formula & space group & functional & result & experiment \\
\hline
C2H3N2Br2 & P-1, no. 2 & r²SCAN+D4 & D_calc 2.61 g/cm³ & - \\
K2ReBr6 & I4/m, no. 87 & r²SCAN+rVV10 & D_calc 4.54 g/cm³; decomposition energy ΔE_d (compound minus competing phases) -74 meV atom⁻¹; atomisation energy per atom 3.26 eV/atom & K2ReBr6 (J1_1 type, Fm-3m): density = 4.4 g/cm³ (X-ray density) \\
Na2RuF6 & P-31m, no. 162 & r2SCAN meta-GGA & D_calc 3.68 g/cm³; decomposition energy ΔE_d (compound minus competing phases) 20 meV atom⁻¹; atomisation energy per atom 4.03 eV/atom & - \\
Y3Au2 & R-3, no. 148 & r2SCAN meta-GGA & D_calc 8.48 g/cm³; decomposition energy ΔE_d (compound minus competing phases) 41 meV atom⁻¹; atomisation energy per atom 4.61 eV/atom; DOS at E_F 0.93 per eV per atom & - \\
Ti3MoSn2B4 & P-6m2, no. 187 & DFT (PBE) & D_calc 6.69 g/cm³; decomposition energy ΔE_d (compound minus competing phases) 78 meV atom⁻¹; atomisation energy per atom 6.00 eV/atom; DOS at E_F 0.45 per eV per atom & - \\
Cs3Cd2F7 & P4/mmm & r²SCAN+rVV10 & D_calc 5.41 g/cm³; decomposition energy ΔE_d (compound minus competing phases) 0 meV atom⁻¹; atomisation energy per atom 3.74 eV/atom & - \\
Y3Cu3Sb4 & I-43d & r2SCAN meta-GGA & D_calc 7.16 g/cm³; decomposition energy ΔE_d (compound minus competing phases) 8 meV atom⁻¹; atomisation energy per atom 4.25 eV/atom & - \\
TaCCl & Pmmn, no. 59 & r²SCAN+rVV10 & D_calc 6.92 g/cm³; decomposition energy ΔE_d (compound minus competing phases) 258 meV atom⁻¹; atomisation energy per atom 6.58 eV/atom; DOS at E_F 0.00 per eV per atom & - \\
W2NiB2 & I4/mmm, no. 139 & r2SCAN meta-GGA & D_calc 13.13 g/cm³; decomposition energy ΔE_d (compound minus competing phases) 340 meV atom⁻¹; atomisation energy per atom 6.71 eV/atom; DOS at E_F 0.25 per eV per atom & - \\
Ni2FeAl & I4/mmm, no. 139 & r2SCAN meta-GGA & D_calc 7.16 g/cm³; decomposition energy ΔE_d (compound minus competing phases) 47 meV atom⁻¹; atomisation energy per atom 4.74 eV/atom; DOS at E_F 1.02 per eV per atom & - \\
Y2Al3Si2 & C2/m, no. 12 & r2SCAN meta-GGA & D_calc 3.92 g/cm³; decomposition energy ΔE_d (compound minus competing phases) -3 meV atom⁻¹; atomisation energy per atom 4.63 eV/atom; DOS at E_F 0.27 per eV per atom & - \\
MnPt & Imma & r2SCAN meta-GGA & D_calc 14.11 g/cm³; decomposition energy ΔE_d (compound minus competing phases) 32 meV atom⁻¹; atomisation energy per atom 5.18 eV/atom; DOS at E_F 0.19 per eV per atom & - \\